According to rSCAN, ScCs3F6 (space group Fm-3m) (on the lattice of Rb3ScF6) has a calculated minimum direct energy gap of 7.694 eV.

At the N12-SX level, Al2Ga2NAs3 (space group P-4m2) (+2.25% biaxial strain in the (001) plane) shows a calculated minimum direct energy gap of 1.457 eV and an optical transition energy (median) of 5.285 eV.

At the DD-RSH-CAM level, WLi3O3H3 (space group R3) shows a calculated minimum direct energy gap of 6.111 eV.

At the HISS level, InGa6N7 (space group R3) shows a calculated minimum direct energy gap of 3.327 eV and a hole conductivity effective mass (directional harmonic mean) of 0.422 m_e.